Crystal & Symmetry & System & Method & Remark & Result \\
\hline
hcp-Ru STGB (10-12)[1-210] with Sb solute & - & solute swapped for a Ru atom 1.9 Å from the plane of the boundary, one per 0.69 nm² of boundary area & r2SCAN & this method missed its lab check & solute segregation energy, referenced to a substitutional site in bulk Ru (negative values favour segregation) -0.15 eV \\
monoclinic HfO2 & - & W–vacancy complex (W_Hf–Va_Hf), charge -1, spin 1/2, about C1 symmetry, nucleus: Hf with 7 O at 2.04 to 2.26 Å, 4.28 Å from the atom with the most spin & r²SCAN on HSE06 geometries & this charge is never the stable one; the isotropic part lacks core polarization & ¹⁷⁷Hf isotropic hyperfine parameter a_iso 1.79 MHz; ¹⁷⁷Hf anisotropic hyperfine parameter b (A∥ = a + 2b) 0.44 MHz \\
clean TiN(100) surface after addition of 5.6 H/nm² & - & recoil ejection of TiH from the surface, single trajectory, E_recoil = 9.044 eV, TiH with its bridging ligands kicked collectively along the outward normal, 4 Ti–N + 3 H–Ti bonds to the surface, Ti depth 2.37 Å below the top atom, cell area 0.71 nm², 0 K & r²SCAN molecular dynamics & - & normal kinetic energy of TiH at 8.8 fs 7.60 eV; normal kinetic energy of TiH at 19.3 fs 6.23 eV; normal kinetic energy of TiH at 29.8 fs 4.92 eV; normal kinetic energy of TiH at 41.78 fs 2.99 eV; normal kinetic energy of TiH at 57.89 fs 2.07 eV; normal kinetic energy of TiH at 77.25 fs 1.38 eV \\
amorphous gallium-zinc oxide (1:1 Ga:Zn) & - & Ga atom (bonded to 4 O; 3.99 Å from the defect) at interstitial H (charge +1; as a hydroxyl; nearest metals Ga at 2.4 Å, Zn at 2.6 Å, Zn at 2.6 Å, Ga at 2.6 Å and Zn at 2.7 Å) & r2SCAN & such values missed their lab check; a learned potential made the glass & nuclear quadrupole coupling constant C_Q of ⁷¹Ga 22.7 MHz; quadrupolar asymmetry parameter ηQ 0.36 \\
second intermediate in the aqueous cleavage of the Si-O bond of Si(OH)2F-OH by HF with H3PO4 & - & 3 further explicit waters, etchant at 1 mol/L, its parts already together, associative path; at this point: adduct & B3LYP-D4/C-PCM & - & r(Si–O_leaving) 1.682 Å \\
the reaction Rh(cyclo[CCH2CH2CHCHCH2CH2CH])* → Rh* + cyclo[CCH2CH2CHCHCH2CH2CH]* on Rh(100) & - & - & optB88-vdW//rev-vdW-DF2 & the same calculation in rev-vdW-DF2 missed its lab check & energy barrier for the surface reaction from the adsorbed initial state 1.10 eV \\
acid hydrolysis of the In–P bond in the InP cluster model In(OH)2(H2O)-PH2 by aqueous H3O⁺ & - & no added explicit waters, c(etchant) = 1 mol dm⁻³, via hydrolysis & r²SCAN-D4/SMD//B3LYP-D4 & this method missed its lab check; includes the metal's uptake of water; the metal may hold too few waters; with so few waters the separated reactants lie too high, so the etchant seems too reactive & Gibbs free energy of the reactant complex relative to the separated reactants at 25 °C -95.9 kJ/mol; Gibbs energy of TS1 with respect to the separated reactants at 25 °C, step with 2 H transfers 1.8 kJ/mol; ΔG of INT relative to isolated reactants at 25 °C (bond uncleaved, no new non-water ligand on the metal) -55.5 kJ/mol; Gibbs free energy of the product complex relative to the separated reactants at 25 °C -22.9 kJ/mol \\
monoclinic ZrO2 & P2_1/c & Cl–Ge complex (Cl_O–Ge_Zr), charge 0, spin 1/2, on the O site with 3 Zr at a mean 2.09 Å, about C1 symmetry, nucleus: O with 1 Ge at 1.86 Å and 3 Zr at 2.15 to 2.29 Å, 1.86 Å from the atom with the most spin & HSE06 & this charge is never the stable one & spin-up minus spin-down p occupation in the atom's PAW sphere 0.041 electrons \\